Computed values

Compound, System, Theory, Remark, Solute-induced increase in specific grain boundary resistance [fΩ m²], RA [fΩ m²], Mean reflection coefficient for electrons [%], Areal Landauer conductance [×10¹⁵ S/m²]
titanium at the Σ11 [1-10](113) symmetrical tilt grain boundary in body-centered cubic molybdenum, "substituting for Mo, 1.01 solute atoms per nm²", PBEsol + Landauer transport, the same calculation in r2SCAN missed its lab check on pure metals' clean boundaries; may not be converged, -0.007, 0.810, 50.5, 0.6236